Simulation summary

boron outdiffusion at the platinum (111) surface, 2.1 B atoms/nm², from its most stable site 2.15 to 4.3 Å deep to that up to 2.15 Å deep by rev-vdW-DF2 + harmonic transition-state theory (remark: not checked against measurements) → log10 of the rate constant in s⁻¹ (200 °C) -1.3, log10 of the rate constant in s⁻¹ (300 °C) 1.2, log10 of the rate constant in s⁻¹ (400 °C) 3.0
porous organosilicate glass (SiCOH) with two methyl groups to three Si (modelled as Si27C18O45H54), reaction Si-CH3 + HCl → Si-Cl + CH4 of one molecule with one Si-CH3 bond, at one 1.83 Å bond picked as typical, with the attacked Si bonded to 3 O and 1 C, and the leaving C to 3 H and 1 Si at angles of 110°, 111° and 111° to the bond by transition-state theory on r²SCAN+rVV10 (remark: not checked against measurements; the glass is a bond-switching model; may be several orders of magnitude too high; no tunnelling or back reaction) → log10 of the rate constant in s⁻¹ (once the molecule is beside the bond, 25 °C) -22.0, log10 of the rate per bond in s⁻¹ (in equilibrium with the gas at 1 bar, 25 °C) -22.7